non-crystalline Ga2O3, reaction Ga-O + H2O → Ga-OH + H-O of one molecule with one Ga-O bond, in the absence of the molecule, at one typical unreacted 1.84 Å bond, where the Ga to be attacked has 4 O ligands and the leaving O binds 3 Ga at 114° and 114° to that bond by r2SCAN+rVV10 (remark: a learned potential made the glass) → Bader atomic charge Q of the attacked gallium centre 1.93 e, Bader effective charge of the departing O atom -1.30 e
amorphous InGaZnO4, reaction Ga-O + HF → Ga-F + H-O of one molecule with one Ga-O bond, at one 1.92 Å bond picked as typical, with the attacked Ga bonded to 5 O, and the leaving O to 1 Ga, 2 Zn and 1 In at angles of 102°, 105° and 109° to the bond, in the product by r2SCAN+rVV10 (remark: a learned potential made the glass; other bonds change too; the molecule falls apart with no barrier; the attacked bond doesn't fully break) → Bader atomic charge Q of the attacked gallium centre 2.02 e, Bader effective charge of the departing O atom -1.31 e, net Bader charge on the reacting molecule's F -0.80 e, Bader charge on the transferred H atom 0.66 e